[ωB97M-V//ωB97X-D3(BJ)] gas-phase dissociation Zn(NEtMe)⁺ → Zn⁺ + NEtMe (remark: not checked against measurements; the ion is at best metastable): dissociation energy at 0 K = 2.59 eV
[ωB97M-V//ωB97X-D3(BJ)] dissociation of gaseous HfS2⁺ into HfS and S⁺ (remark: not checked against measurements): dissociation energy at 0 K = 6.61 eV
[ωB97M-V//ωB97X-D3(BJ)] gas-phase elimination of atomic fluorine from CHF2CF2⁺ yielding C2HF3⁺, parent molecule: 1,1,2,2-tetrafluoroethyl radical (remark: not checked against measurements): dissociation energy at 0 K = 3.57 eV
[ωB97M-V//ωB97X-D3(BJ)] the gas-phase dissociation SiMe2Cl⁻ → SiMe2 + Cl⁻ (remark: not checked against measurements): dissociation energy at 0 K = 1.70 eV
[ωB97M-V//ωB97X-D3(BJ)] gas-phase dissociation ZrF(NMe2)⁻ → Zr(NMe2) + F⁻ (remark: not checked against measurements; a ground state's spin is unsure): dissociation energy at 0 K = 4.04 eV
[ωB97M-V//ωB97X-D3(BJ)] ZnO⁻ → O⁻ + Zn (gas phase) (remark: not checked against measurements): dissociation energy at 0 K = 1.88 eV
[ωB97M-V//ωB97X-D3(BJ)] the gas-phase dissociation BrF2⁺ → BrF⁺ + F (remark: not checked against measurements): dissociation energy at 0 K = 2.36 eV
[ωB97M-V//ωB97X-D3(BJ)] gas-phase dissociation ZrCp2Me⁺ → ZrCp2 + CH3⁺ (remark: not checked against measurements): dissociation energy at 0 K = 6.98 eV
[ωB97M-V//ωB97X-D3(BJ)] MoHCl2⁻(g) → MoCl2(g) + H⁻(g) (remark: not checked against measurements): dissociation energy at 0 K = 4.16 eV
[ωB97M-V//ωB97X-D3(BJ)] gas-phase dissociation Ge(allyl)Cl3⁺ → Ge(allyl)Cl2⁺ + Cl (remark: not checked against measurements): dissociation energy at 0 K = 2.21 eV
[ωB97M-V//ωB97X-D3(BJ)] gas-phase dissociation Co(EtCp)H⁻ → Co(EtCp) + H⁻ (remark: not checked against measurements): dissociation energy at 0 K = 3.32 eV
[ωB97M-V//ωB97X-D3(BJ)] the gas-phase dissociation ZrCl(OMe)2⁻ → Zr(OMe)2 + Cl⁻ (remark: not checked against measurements; a ground state's spin is unsure; spin-contaminated): dissociation energy at 0 K = 2.42 eV
[ωB97M-V//ωB97X-D3(BJ)] the gas-phase dissociation HfCpBr2⁻ → HfBr2 + Cp⁻ (remark: not checked against measurements; a ground state's spin is unsure; spin-contaminated): dissociation energy at 0 K = 3.64 eV
[ωB97M-V//ωB97X-D3(BJ)] gas-phase dissociation InMeI⁻ → InMe⁻ + I (remark: not checked against measurements): dissociation energy at 0 K = 3.74 eV
[ωB97M-V//ωB97X-D3(BJ)] the gas-phase dissociation WF5(OtBu)⁻ → WF4(OtBu) + F⁻ (remark: not checked against measurements): dissociation energy at 0 K = 4.07 eV
[ωB97M-V//ωB97X-D3(BJ)] gas-phase dissociation BMe(NMe2)2⁺ → BMe(NMe2) + NMe2⁺ (remark: not checked against measurements; a ground state's spin is unsure; the ion is taken intact, though it has a lower isomer): dissociation energy at 0 K = 6.00 eV
[ωB97M-V//ωB97X-D3(BJ)] gas-phase dissociation ScCl2(OEt)⁺ → ScCl(OEt) + Cl⁺ (remark: not checked against measurements): dissociation energy at 0 K = 8.38 eV
[ωB97M-V//ωB97X-D3(BJ)] gas-phase CF3 elimination from As(CF3)2⁻ yielding As(CF3)⁻ (remark: not checked against measurements): dissociation energy at 0 K = 3.36 eV
[ωB97M-V//ωB97X-D3(BJ)] the gas-phase dissociation CHF=CH⁻ → CHFC⁻ + H, parent molecule: 2-fluorovinyl radical (remark: not checked against measurements): dissociation energy at 0 K = 3.83 eV
[ωB97M-V//ωB97X-D3(BJ)] the gas-phase dissociation AlMe2(SiMe3)⁻ → AlMe2 + SiMe3⁻ (remark: not checked against measurements): dissociation energy at 0 K = 2.30 eV
[ωB97M-V//ωB97X-D3(BJ)] loss of a neutral Cl atom from gaseous CuCl⁻ to give Cu⁻ (remark: not checked against measurements): dissociation energy at 0 K = 3.98 eV
[ωB97M-V//ωB97X-D3(BJ)] gas-phase dissociation SeH(tBu)⁺ → Se(tBu) + H⁺ (remark: not checked against measurements): dissociation energy at 0 K = 8.16 eV
[ωB97M-V//ωB97X-D3(BJ)] the gas-phase dissociation SiH3(hfac)⁻ → SiH3⁻ + hfac, hfac: hexafluoroacetylacetonato (remark: not checked against measurements): dissociation energy at 0 K = 4.77 eV
[ωB97M-V//ωB97X-D3(BJ)] gas-phase dissociation MeOCH2CH2OMe⁺ → CH3OCH2CH2 + OCH3⁺ (rearranged), parent molecule: 1,2-dimethoxyethane (remark: not checked against measurements): dissociation energy at 0 K = 1.83 eV
[ωB97M-V//ωB97X-D3(BJ)] separation of the isolated, weakly bound cluster anion NH2Cl⁻ into NHCl and H⁻ (remark: not checked against measurements): dissociation energy at 0 K = 4.54 eV
[ωB97M-V//ωB97X-D3(BJ)] the gas-phase dissociation TiF4(py)⁺ (in loosely held pieces) → TiF4 + pyridine⁺, py: pyridine (remark: not checked against measurements): dissociation energy at 0 K = 0.18 eV
[ωB97M-V//ωB97X-D3(BJ)] ReCl4⁻ + Cl dissociation channel of isolated ReCl5⁻ (remark: not checked against measurements; far from the other functionals): dissociation energy at 0 K = 2.95 eV
[ωB97M-V//ωB97X-D3(BJ)] gas-phase elimination of atomic bromine from SiFBrI⁺ yielding SiFI⁺ (remark: not checked against measurements): dissociation energy at 0 K = 3.76 eV
[ωB97M-V//ωB97X-D3(BJ)] gas-phase dissociation GeHMe⁺ → GeMe + H⁺ (remark: not checked against measurements): dissociation energy at 0 K = 7.99 eV
[ωB97M-V//ωB97X-D3(BJ)] Co(CO)2(NO)(N2)⁺ → NO⁺ + Co(CO)2(N2) (gas phase) (remark: not checked against measurements; spin-contaminated): dissociation energy at 0 K = 3.71 eV
[ωB97M-V//ωB97X-D3(BJ)] dissociation of gaseous ScF3⁺ into ScF2 and F⁺ (remark: not checked against measurements): dissociation energy at 0 K = 11.22 eV
[ωB97M-V//ωB97X-D3(BJ)] the gas-phase dissociation SiFClI2⁺ → SiFClI + I⁺ (remark: not checked against measurements): dissociation energy at 0 K = 3.77 eV